Within r2SCAN meta-GGA, GeMn2Ni3 (P4/mmm) is found to have a magnetic moment of 1.58 μ_B/atom. Cl5Mg4N (C2/c) was studied in r²SCAN+U, where its magnetic moment equals 0.00 μ_B/atom.